Computed values

NbSe2Te2W (Cm), Bi substituting for Se (site 1 of 4), dopant: Bi, 25% by r²SCAN (remark: doubtful: the average over energy may be far from the value at the Fermi level itself, and can even change the other way) => density of states N(E) averaged over approximately E_F ± 0.4 eV 0.579 states/eV per atom
orthorhombic Al6Mn, Ga substituting for Mn, 1/4 substitution by BEEF-vdW => density of states N(E) averaged over approximately E_F ± 0.4 eV 0.416 states/eV per atom
Ag3Al2Au8 (Cmmm) by LDA => density of states N(E) averaged over approximately E_F ± 0.4 eV 0.310 states/eV per atom
NbCo (Pmma) by HSE06 => density of states N(E) averaged over approximately E_F ± 0.4 eV 0.709 states/eV per atom